a single Ir adatom at an A step (with a square microfacet) of Co(0001) was studied in RPBE, where its distance to the nearest Co atom (at the step's foot) equals 2.44 Å, its Bader charge (at the step's foot) equals -0.55 e and its magnitude of its Hirshfeld spin moment (at the step's foot) equals 1.17 μB.